Computed values

Within optB88-vdW, tetragonal VCu₂AgSe₄ in P4̄2m, no. 111 is found to have a mean atomic volume of 24.7 Å^3/atom.
orthorhombic SnVS₃Se in Ima2, no. 46 ((001) biaxial strain, ε = +1%) was studied in PET-OMat-S (machine-learned potential), where its mean atomic volume equals 23.5 Å^3/atom.